HSE06 predicts that Mg4Hg2TeS5 (space group P1) has an average distance between S and its 4 nearest neighbours of 2.505 Å.